Calculated properties

[r2SCAN on HSE06 geometries] alpha-quartz silicon dioxide, Zr on the Si site adjacent to Zr on the Si site, charge -1, spin 1/2, about C1 symmetry, nucleus: O with 1 Si at 1.59 Å and 1 Zr at 1.97 Å, 4.64 Å from the atom with the most spin (remark: a lower, rearranged state exists): eQV_zz/h at the ¹⁷O nucleus = -2.60 MHz, atomic spin population (Voronoi partitioning) = 0.021 electrons
[r2SCAN on HSE06 geometries] hafnium dioxide (Pca2_1), Zr on the Hf site adjacent to Ti on the Hf site, charge -1, spin 1/2, about C1 symmetry, nucleus: O with 1 Ti at 2.03 Å, 1 Hf at 2.11 Å and 1 Zr at 2.11 Å, 2.03 Å from the atom with the most spin (remark: the electron may be partly the host's own): eQV_zz/h at the ¹⁷O nucleus = 1.74 MHz, atomic spin population (Voronoi partitioning) = 0.009 electrons
[r2SCAN on HSE06 geometries] monoclinic zirconium oxide (P2_1/c), vanadium on the Zr site, charge -1, spin 1, about C1 symmetry, nucleus: O with 1 V at 2.02 Å and 2 Zr at 2.03 to 2.13 Å, 2.02 Å from the atom with the most spin: eQV_zz/h at the ¹⁷O nucleus = -1.18 MHz, atomic spin population (Voronoi partitioning) = 0.012 electrons
[PBEsol on HSE06 geometries] alpha-Al2O3 (R-3c), Zn on Al's site next to a vacancy of O, charge +2, spin 1/2, about C1 symmetry, nucleus: O with 3 Al at 1.84 to 2.03 Å and 1 Zn at 2.01 Å, 2.55 Å from the atom with the most spin (remark: the sign means little, as η is near 1): eQV_zz/h at the ¹⁷O nucleus = -3.96 MHz
[r2SCAN on HSE06 geometries] β-gallia, Fe on the Ga site adjacent to Be on the Ga site, charge -1, spin 5/2, on the Ga site with 4 O at a mean 1.84 Å and the Ga site with 6 O at a mean 2.00 Å, about C1 symmetry, nucleus: O with 2 Ga at 1.84 to 1.94 Å and 1 Fe at 1.94 Å, 1.94 Å from the atom with the most spin: eQV_zz/h at the ¹⁷O nucleus = 3.89 MHz, atomic spin population (Voronoi partitioning) = 0.161 electrons
[r2SCAN on HSE06 geometries] wurtzite zinc(II) oxide, Os on the Zn site, charge +1, spin 3/2, about Cs symmetry, nucleus: O with 3 Zn at 1.95 to 1.97 Å and 1 Os at 2.25 Å, 2.25 Å from the atom with the most spin (remark: the ground state is unsure): eQV_zz/h at the ¹⁷O nucleus = 1.48 MHz, atomic spin population (Voronoi partitioning) = 0.171 electrons
[r2SCAN on HSE06 geometries] antiferrodistortive strontium titanium oxide, Au on the Ti site, charge 0, spin 1/2, about C1 symmetry, nucleus: O with 1 Ti at 1.83 Å, 1 Au at 2.15 Å and 3 Sr at 2.56 to 2.80 Å, 2.15 Å from the atom with the most spin (remark: this charge is never the stable one; some of the distortion may be the host's own): eQV_zz/h at the ¹⁷O nucleus = -4.09 MHz, atomic spin population (Voronoi partitioning) = 0.170 electrons
[r2SCAN on HSE06 geometries] anatase (titania), Y on the Ti site adjacent to N on the O site, charge -1, spin 1/2, about C2v symmetry, nucleus: O with 3 Ti at 1.84 to 2.01 Å, 3.91 Å from the atom with the most spin, mean of 2 alike (remark: this charge is never the stable one): eQV_zz/h at the ¹⁷O nucleus = -0.50 MHz, atomic spin population (Voronoi partitioning) = -0.001 electrons
[r2SCAN on HSE06 geometries] hafnium zirconate (Pc), Ta on the Hf site adjacent to Ga on the Hf site, polar orthorhombic phase, Hf and Zr in alternate (001) planes, charge +1, spin 1/2, about C1 symmetry, nucleus: O with 1 Hf at 2.03 Å, 1 Ga at 2.04 Å and 1 Zr at 2.16 Å, 2.53 Å from the atom with the most spin (remark: a lower, rearranged state exists): eQV_zz/h at the ¹⁷O nucleus = -2.11 MHz, atomic spin population (Voronoi partitioning) = 0.135 electrons
[r2SCAN on HSE06 geometries] periclase (magnesia), Ti on the Mg site adjacent to Na on the Mg site, charge -1, spin 1, about C2v symmetry, nucleus: O with 4 Mg at 2.01 to 2.10 Å, 1 Ti at 2.13 Å and 1 Na at 2.23 Å, 2.13 Å from the atom with the most spin, mean of 2 alike: eQV_zz/h at the ¹⁷O nucleus = 0.74 MHz, atomic spin population (Voronoi partitioning) = 0.033 electrons
[r2SCAN on HSE06 geometries] tetragonal germanium oxide, Si on the Ge site adjacent to Ga on the Ge site, charge +1, spin 1, about Cs symmetry, nucleus: O with 1 Si at 1.85 Å, 1 Ge at 2.07 Å and 1 Ga at 2.10 Å, 3.09 Å from the atom with the most spin: eQV_zz/h at the ¹⁷O nucleus = -7.12 MHz, atomic spin population (Voronoi partitioning) = 0.620 electrons
[PBEsol on HSE06 geometries] zircon (ZrSiO4), interstitial H atom adjacent to F on the O site, charge +1, spin 1/2, about C1 symmetry, nucleus: O with 1 Si at 1.61 Å and 2 Zr at 2.20 to 2.23 Å, 2.2 Å from the atom with the most spin (remark: this charge is never the stable one; the sign means little, as η is near 1): eQV_zz/h at the ¹⁷O nucleus = 2.50 MHz
[r2SCAN on HSE06 geometries] hafnium orthosilicate (I4_1/amd), La on the Hf site, charge 0, spin 1/2, about C1 symmetry, nucleus: O with 1 Si at 1.59 Å, 1 Hf at 2.11 Å and 1 La at 2.45 Å, 2.41 Å from the atom with the most spin (remark: the defect's images may have set the spin's place): eQV_zz/h at the ¹⁷O nucleus = 3.53 MHz, atomic spin population (Voronoi partitioning) = 0.105 electrons
[DD-PBE0 on HSE06 geometries] hexagonal lanthanum(III) oxide, Y on the La site adjacent to Hf on the La site, charge 0, spin 1/2, about C1 symmetry, nucleus: O with 1 Y at 2.23 Å and 3 La at 2.34 to 2.59 Å, part of the defect, 4.9 Å from the atom with the most spin (remark: the sign means little, as η is near 1): eQV_zz/h at the ¹⁷O nucleus = 0.94 MHz
[r2SCAN on HSE06 geometries] cubic yttrium(III) oxide (Ia-3), interstitial H atom adjacent to Al on the Y site, charge 0, spin 1/2, on the Y site with 6 O at a mean 2.28 Å, about C1 symmetry, nucleus: O with 4 Y at 2.24 to 2.30 Å and 1 H at 2.45 Å, 2.45 Å from the atom with the most spin (remark: this charge is never the stable one): eQV_zz/h at the ¹⁷O nucleus = 1.02 MHz, atomic spin population (Voronoi partitioning) = 0.031 electrons